{"formula": "SiO2(0001) (α-quartz, 9.7 geminal SiOH/nm²)", "case": "etch step (*O)2SiF2 + MeOH(g) → (*O)SiF2(OCH3) + *OH (MeOH breaking the Si-O back bond), 1.44 nm² supercell", "xc": "transition-state theory on rev-vdW-DF2//r2SCAN+rVV10", "remark": "r2SCAN+rVV10 missed its lab check on barriers; a higher saddle may lie on the way", "log10(r/s⁻¹) for barrier crossing per vacant site from the gas at 1 Torr and 250 °C": -3.4, "log10(r/s⁻¹) for barrier crossing per vacant site from the gas at 1 Torr and 600 °C": -1.6, "decadic logarithm of the barrier-crossing rate constant in s⁻¹ from the adsorbed state at 25 °C": -7.7, "decadic logarithm of the barrier-crossing rate constant in s⁻¹ from the adsorbed state at 250 °C": 0.5, "decadic logarithm of the barrier-crossing rate constant in s⁻¹ from the adsorbed state at 600 °C": 4.8}
{"formula": "Si(110) with a monolayer of H (one on each outermost Si atom)", "case": "etch step (*Si)(*SiH)2SiH + HCl(g) → (*Si)(*SiH)2SiCl + H2(g) (HCl replacing H), 1.25 nm² supercell", "xc": "transition-state theory on HSE06-D3(BJ)//r2SCAN+rVV10", "remark": "r2SCAN+rVV10 missed its lab check on barriers", "log10(r/s⁻¹) for barrier crossing per vacant site from the gas at 1 Torr and 25 °C": -18.2, "log10(r/s⁻¹) for barrier crossing per vacant site from the gas at 1 Torr and 250 °C": -8.9, "log10(r/s⁻¹) for barrier crossing per vacant site from the gas at 1 Torr and 600 °C": -3.8, "decadic logarithm of the barrier-crossing rate constant in s⁻¹ from the adsorbed state at 25 °C": -11.8, "decadic logarithm of the barrier-crossing rate constant in s⁻¹ from the adsorbed state at 250 °C": -1.6}
{"formula": "clean Si(001)-2×1", "case": "reaction GeH4(g) → GeH3* + H* (dissociative adsorption; GeH3 goes to the Ge atom and H to the Si atom) at neighbouring atoms of two dimers in one row (bare Si and bare Ge), 2.36 nm² cell", "xc": "transition-state theory on r2SCAN+rVV10", "remark": "this method missed its lab check on barriers; a state with two lone dangling bonds may have a lower, spin-polarized form", "log10(rate/s⁻¹) per free site from the gas at 1 Torr, 400 °C": 2.1, "log10(rate/s⁻¹) per free site from the gas at 1 Torr, 600 °C": 2.3, "log10(rate/s⁻¹) per free site from the gas at 1 Torr, 800 °C": 2.5, "log10(rate/s⁻¹) per free site from the gas at 1 Torr, 1000 °C": 2.7, "log k (base 10, s⁻¹) referenced to the adsorbed state, T = 400 °C": 8.8, "log k (base 10, s⁻¹) referenced to the adsorbed state, T = 600 °C": 9.6}